Crystal & Symmetry & System & Functional & Remark & Result \\
\hline
amorphous SiO$_{2}$ surface with Si-CH$_{3}$ species at an areal density of 4.1 nm⁻² & - & surface C atom (bonded to 3 H, and to N of the adsorbate; 0.5 Å above the adsorbate-free surface's top heavy atom) beside reacted NO (turned into CH3NO (with CH3 from the slab, on Si)), surface concentration Γ = 0.69 nm⁻² & r2SCAN ΔSCF on r2SCAN+rVV10 geometries & its lab check passed, but had no case like this; one small patch, and a learned potential made the glass; other products may be lower & BE(C 1s) relative to E$_{vac}$ of the surface prior to adsorption (single-line experimental calibration) 291.06 eV \\
clean AlN (10$\bar{1}$0) & - & neutral Ca atom on Al's site, in-plane supercell area 1.23 nm² & HSE06-D3(BJ)//r2SCAN+rVV10 & r2SCAN+rVV10 missed its lab check; includes a rearrangement of the surface & surface segregation energy referenced to layer 6, negative if favored -3.91 eV; total-energy difference E$_{2nd}$ layer − E$_{6th}$ layer -0.73 eV; segregation energy, 6th atomic layer → 3rd atomic layer (negative = favourable) -0.80 eV; E(layer 4) − E(layer 6) -0.75 eV \\
(Be, Zr)-codoped w-GaN with Be on 4.17% and Zr on 4.17% of cation sites & - & fully relaxed, single Ga$_{44}$Be$_{2}$Zr$_{2}$N$_{48}$ SQS & LDA & the same calculation in r2SCAN+rVV10 missed its lab check & ε∞ (E ⊥ c) 5.79; optical dielectric constant along the c-axis 5.98 \\
6-atom antimony cluster on the (111) surface of aluminum & - & putative global minimum, unreacted with the surface & RPBE & the same calculation in r2SCAN+rVV10 missed its lab check & average adatom–adatom binding energy per atom of the cluster, isolated-adatom reference (positive = attractive) -0.25 eV; energy required to detach a single atom from the cluster onto the bare surface as an isolated adatom -0.26 eV; binding energy per atom relative to free atoms (positive = bound) 2.60 eV; energy required to break up into separate 4- and 2-atom clusters on the surface -0.22 eV; energy required to break up into separate 3- and 3-atom clusters on the surface -0.40 eV \\
Cr(CO)$_{4}$(N$_{2}$) → Cr(CO)$_{3}$(N$_{2}$) + CO (gas phase) & - & - & PBE0-D3(BJ)//ωB97X-D3(BJ) & not checked against measurements & dissociation energy at 0 K 1.72 eV \\
hexagonal WC & P$\bar{6}$m2, hexagonal & vacancy-mediated Ge diffusion, occupying the W lattice site, associated with a missing W atom & r²SCAN & not checked against measurements; activation energies built on it missed their lab check & E$_{m}$ in the (001) plane 3.47 eV; upper bound on the migration barrier for three-dimensional diffusion 4.35 eV; maximum saddle-point energy of the dopant-moving jumps, with the lowest dopant–vacancy pair as zero 0.49 eV \\
bare Mo(110) & - & Ru atom (bonded to 5 C, and to 4 Mo of the surface) of intact adsorbed (benzene)(1,3-cyclohexadiene)ruthenium, coverage 0.89 per nm² & PBEsol ΔSCF on r2SCAN+rVV10 geometries & its lab check passed, but had no case like this; partly dissociated, with a bond stretched by over 18%; its calibration, in a metal, may not carry over; less sure for a transition metal in a compound & Ru 3d5/2 core-level binding energy (CLBE, Fermi-level reference, aligned to one measured peak) 279.61 eV \\
wurtzite GaN & - & complex of S incorporated on the N sublattice and Cd incorporated on the Ga sublattice, charge +1, spin 1/2, about C1 symmetry, nucleus: Ga with 4 N at 1.94 Å, 1.94 Å from the atom with the most spin & DD-PBE0 on HSE06 geometries & the isotropic part lacks core polarization & A$_{iso}$(⁶⁹Ga) -84.3 MHz; axial hyperfine coupling constant b of ⁶⁹Ga (with A∥ = a + 2b) 1.83 MHz \\
baddeleyite (ZrO$_{2}$) & - & complex of Hf incorporated on the Zr sublattice and Al incorporated on the Zr sublattice, charge 0, spin 1/2, about C1 symmetry, nucleus: Al with 6 O at 1.85 to 2.11 Å, part of the defect, 2.11 Å from the atom with the most spin & r2SCAN on HSE06 geometries & a lower, rearranged state exists & ²⁷Al quadrupolar coupling constant 5.92 MHz; Voronoi spin population of the atom -0.008 electrons \\
an O vacancy near the interface of SiO2 on the polar faces of Al0.25Ga0.75N & - & 2.6 Å into the amorphous SiO2 from interface 1, the metal face, (0001), of Al0.25Ga0.75N against SiO2, at a site bonded to 2 Si & HSE & one site in one model & net spin polarization N↑ − N↓ in charge state 0 0.00 μB; d(Si–Si), shortest across the vacancy in the 0 charge state 2.37 Å \\
cubic Y$_{2}$O$_{3}$ & Ia$\bar{3}$, cubic & Fe incorporated on the Y sublattice, charge -1, spin 2, on the Y site with 6 O at a mean 2.28 Å, about Ci symmetry, nucleus: O with 3 Y at 2.22 to 2.28 Å and 1 Fe at 2.30 Å, 2.3 Å from the atom with the most spin, mean of 4 alike & DD-PBE0 on HSE06 geometries & - & ¹⁷O isotropic hyperfine coupling constant -6.56 MHz; A$_{dip}$(¹⁷O) (A∥ = A$_{iso}$ + 2A_dip) -1.40 MHz; e²qQ/h for ¹⁷O -1.84 MHz; Voronoi spin population of the atom 0.032 electrons \\
m-HfO$_{2}$ & - & complex of Y incorporated on the Hf sublattice and Al incorporated on the Hf sublattice, charge -1, spin 1/2, about C1 symmetry, nucleus: O with 3 Hf at 2.10 to 2.15 Å and 1 O at 2.17 Å, 2.17 Å from the atom with the most spin & DD-PBE0 on HSE06 geometries & this charge is never the stable one & ¹⁷O isotropic hyperfine coupling constant -68.5 MHz; A$_{dip}$(¹⁷O) (A∥ = A$_{iso}$ + 2A_dip) -70.8 MHz; e²qQ/h for ¹⁷O -6.07 MHz; Voronoi spin population of the atom 0.429 electrons \\
a-In–Ga–Zn–O with cation ratio In:Ga:Zn = 2:1:3 & - & H atom (neighbours In at 1.90 Å (which has 5 O), In at 2.06 Å (5 O); nearest O at 2.60 and 2.72 Å) at an O vacancy holding one H (charge 0; as H on metal; the missing O was bonded to 1 In and 2 Zn; nearest metals Zn at 1.9 Å, In at 2.2 Å, Zn at 2.2 Å, In at 2.8 Å and Zn at 3.1 Å) & LAK on r2SCAN geometries & not checked against measurements; a learned potential made the glass; it may ionize in a larger cell; this form is never the stable one in HSE06 & one-third of the trace of the ¹H hyperfine tensor 84.1 MHz; smallest-magnitude eigenvalue of the ¹H hyperfine matrix 80.2 MHz; principal value of A(¹H) with the second-largest magnitude 80.6 MHz; largest-magnitude principal value of the ¹H hyperfine tensor 91.4 MHz \\
reaction H2* → 2 H* on Al-terminated θ-CuAl2(001) precovered with 21.9 H per nm² & - & slab cell with a surface area of 1.46 nm² & harmonic transition-state theory on r2SCAN+rVV10//rev-vdW-DF2 & the same calculation in rev-vdW-DF2 missed its lab check on clean surfaces' barriers; the surface itself rearranges; the layer rearranges into a higher form than its reference, and a lower one may exist & log10 k$_{b}$ (s⁻¹ per site, unit coverages) at 300 °C 5.8; log10(s$_{r}$) at 300 °C, with s$_{r}$ the reactive sticking coefficient without blocking by the layer -11.4 \\
missing O atom near the interface of amorphous HfO$_{2}$ with amorphous In$_{2}$O$_{3}$ & - & in a-In$_{2}$O$_{3}$ 5.0 Å from interface 1, at a site bound to 4 In, Fermi energy at the a-In$_{2}$O$_{3}$ valence-band edge, against the isolated O$_{2}$ molecule & HISS & one site in one model; not checked against measurements & defect formation energy E$_{f}$ for q = 0 3.41 eV \\
a-In–Ga–Zn–O with cation ratio In:Ga:Zn = 4:1:1 & - & O atom (bonded to 3 In at 2.00 to 2.09 Å), quenched structure 6, no defects & HSE06 on r2SCAN geometries & such values missed their lab check; a learned potential made the glass & electric quadrupole coupling constant C_Q of the O-17 nucleus 4.45 MHz \\
rearranged form of fluorinated β-Ga2O3(010), with terminal F and bridging F & - & recoil ejection of O from the surface, recoil of an O lying 1.75 Å below the topmost atom (3 O-Ga bonds to the surface) at 50° to the outward normal, random open azimuth, 1.37 nm² supercell at 0 K & r2SCAN molecular dynamics & not checked against measurements; it passes close to another atom; from the kinematics of one elastic head-on hit from behind, so not a sputtering threshold & minimum He ion energy needed to transfer the threshold recoil energy 18.5 eV; minimum Ne ion energy needed to transfer the threshold recoil energy 12.0 eV; minimum Ar ion energy needed to transfer the threshold recoil energy 14.5 eV; minimum Kr ion energy needed to transfer the threshold recoil energy 22.0 eV; minimum Xe ion energy needed to transfer the threshold recoil energy 30.6 eV; electron energy at which the maximum energy transfer T$_{max}$ equals the threshold recoil energy 80.0 keV \\
β-Si$_{3}$N$_{4}$ (0001) slab with 6.0 surface NH$_{2}$ and 6.0 surface NH per square nanometer & - & etch step (*N)2Si(OH)2 + H3PO4(g) → (*N)Si(OH)2(OPO(OH)2)···*NH (H3PO4 adding across the Si-N back bond; once the site has reacted with 1 H2O; the site also has a dative bond to *NH2), 1.50 nm² slab cell & HSE06-D3(BJ)//r2SCAN+rVV10 & r2SCAN+rVV10 missed its lab check on barriers; a higher saddle may lie on the way & ΔE‡ relative to the adsorbed state 0.93 eV; transition-state energy relative to the separated reactants -0.62 eV; reverse barrier height referenced to an intermediate 0.40 eV; overall activation barrier (maximum energy increase from any state to a subsequent one) 0.93 eV \\
cubic RuSi & Pm$\bar{3}$m, cubic & isotropic in-plane tensile strain, (110) orientation, out-of-plane lattice spacing optimized & GGA-PBEsol & past the first instability in r2SCAN & average in-plane true stress at 6% biaxial strain 19.5 GPa; average in-plane true stress at 8% biaxial strain 22.8 GPa; average in-plane true stress at 10% biaxial strain 24.7 GPa; average in-plane true stress at 12% biaxial strain 25.4 GPa; average in-plane true stress at 14% biaxial strain 24.7 GPa \\
reaction TiBr* → Ti* + Br* on Si/Ti-terminated C54-TiSi2(131) (axes a < b < c) & - & - & optB88-vdW//rev-vdW-DF2 & this method puts whole depositions too far uphill & reaction energy for separately adsorbed reactants and products 0.61 eV \\
complexation reaction [NbO(C$_{2}$O$_{4}$)(OH)(H$_{2}$O)$_{2}$] + C$_{2}$H$_{2}$O$_{4}$ ⇌ [NbO(C$_{2}$HO$_{4}$)(C$_{2}$O$_{4}$)(H$_{2}$O)$_{2}$] + H$_{2}$O in aqueous medium & - & ligand, in any protonation state: oxalate & LC-ωPBE-D3(BJ)/SMD//B3LYP-D4 with no outer waters & not checked against measurements, and ωB97M-V/SMD's mean absolute error on binding constants is 9.3 log units & logarithm of the equilibrium constant (log_10 K) at 25 °C 0.2 \\
the gas-phase ligand exchange TaH(CH3)3Cl + SiH4 → TaH2(CH3)3 + SiH3Cl & - & - & CCSD(T)//ωB97X-D3(BJ) & not checked against measurements & ΔH$_{rxn}$ at 298 K 99.0 kJ mol⁻¹ \\
Si(100)-(2×1), with one Cl on each dimer atom & - & etch step ClF(g) → Cl (on the site's neighbour Si and a further Si) + F (on the site's own Si), with the surface's Si-Si parted, and Si-Cl formed (the first reaction of ClF near the Si-Si dimer bond of (*Si)2(*SiCl)SiCl), 1.18 nm² cell & r2SCAN+rVV10 & a ligand bridges two atoms, which the equation doesn't show & ΔZPE_rxn (separated reactants → product) 0.04 eV \\
(La, P)-codoped t-HfO$_{2}$ (P42/nmc) with dopants on 6.25% and 6.25% of cation sites, respectively & - & fully relaxed, single Hf$_{28}$La$_{2}$P$_{2}$O$_{64}$ SQS & r²SCAN & not checked against measurements; the tetragonal cell is distorted, and is tetragonal only on average & shortest edge length of the pseudo-cubic unit cell 5.099 Å; intermediate pseudocubic lattice constant 5.122 Å; max(a$_{pc}$, b$_{pc}$, c$_{pc}$) 5.216 Å \\
isolated Au adatom on clean wurtzite ZnO(10$\bar{1}$0) & - & - & rev-vdW-DF2 & the same calculation in r2SCAN+rVV10 missed its lab check on barriers & activation energy for adatom hopping along the easiest direction 0.185 eV; activation energy for adatom hopping in the second easiest direction 0.513 eV \\
the aqueous oxidation of the Si-Si bond of SiF3-SiH2PH2 (a cluster model of phosphorus-doped silicon) by HO2⁻ & - & 3 further explicit waters, etchant at 1 mol/L, multistep oxidation & PBE0-D3(BJ)/SMD//B3LYP-D4 & this method missed its lab check & complexation free energy at 25 °C (reactant complex minus separated reactants) 21.3 kJ mol⁻¹; ΔG(separated reactants → intermediate adduct) at 25 °C -53.3 kJ mol⁻¹; Gibbs energy of the second transition state relative to the separated reactants (2 Si-O bonds form, Si-Si breaks, O-O breaks and H transfer, 25 °C) -31.7 kJ/mol; Gibbs free energy of the product complex relative to the separated reactants at 25 °C -580.4 kJ mol⁻¹ \\
Y- and H-doped o-Hf$_{0.5}$Zr$_{0.5}$O$_{2}$ (Pca2₁), Y on 3.12% of cation sites and H on 1.56% of anion sites & - & unstressed, one Zr$_{16}$Hf$_{15}$YO$_{63}$H SQS, uniform polarization inversion, polar → tetragonal → reversed polar & r2SCAN+rVV10 & - & V$_{TS}$ per cation 33.68 Å³; calculated band-gap energy (at the transition state) 4.8 eV \\
pristine Ir(111) & - & band of the antisymmetric Ir-O stretch of O bonded to three Ir (2 modes per cell) at the reacting site after the step RuO4 → RuO3* + O*, 1.0 nm² per periodic cell & GGA-PBEsol & the product may have lower forms & mean bond length ⟨r⟩ of the stretching bonds 2.043 Å \\
Mo(C6H6)2 adsorbed on Si-terminated tetragonal MoSi2(112) precovered with 4.8 I per nm² & - & 1.65 nm² cell & optB88-vdW//rev-vdW-DF2 & the same calculation in rev-vdW-DF2 missed its lab check on clean surfaces; includes a transfer of charge that depends on the cell, and is probably overstated & E$_{ad}$ (negative = bound) -1.43 eV; weakening of adsorption relative to the clean surface (positive if weaker) -0.28 eV \\
a-SiO_x with x = 1.5 (simulation cell: Si$_{44}$O$_{66}$) & - & reaction Si-Si + HCl → Si-Cl + H-Si of one molecule with one Si-Si bond, at one 2.3 Å bond selected for low transition-state energy, attacked Si coordinated by 2 O and 2 Si, leaving Si by 3 O and 1 Si, its other bonds at 107°, 108° and 116° to the breaking bond & r2SCAN+rVV10 & the glass is a bond-switching model & calculated band gap E$_{g}$ at Γ of the pristine host (no molecule present) 3.02 eV; calculated Γ-point band gap of the supercell in the pre-reaction complex 3.05 eV; calculated E$_{g}$ (Γ point, TS) 3.03 eV; calculated Γ-point electronic gap of the cell in the reaction's final state 3.09 eV \\
wurtzite AlN & P63mc & Ca on Al's site next to Ge on Al's site, charge -1, spin 1/2, about C1 symmetry, nucleus: Al with 4 N at 1.88 to 1.90 Å, 5.15 Å from the atom with the most spin & HSE & this charge is never the stable one; the isotropic part lacks core polarization & ²⁷Al Fermi contact coupling A$_{iso}$ 14.6 MHz; b(²⁷Al) = (A$_{∥}$ − A$_{iso}$)/2 0.54 MHz \\
heavily manganese-doped GaN (P63mc, 2.78% of the gallium replaced, 1.2×10²¹ dopant atoms/cm³) & - & ordered neutral dopants, r2SCAN lattice parameters of the pristine host, site symmetry 3m, spin-orbit coupling neglected & r²SCAN & not checked against measurements & calculated mean energy of the majority-spin in-gap impurity band above the valence band maximum 1.04 eV; calculated lower edge of the spin-up (majority) impurity band in the bandgap relative to E$_{V}$ 0.84 eV; calculated height of the majority-spin in-gap dopant band top above the VB edge 1.29 eV; fractional occupation of the majority-spin impurity band in the band gap 67 %; projection of the spin-up (majority) in-gap impurity band onto the Mn atom 54 %; proportion of the impurity-induced majority-spin gap states on the manganese atom's nearest neighbours 28 % \\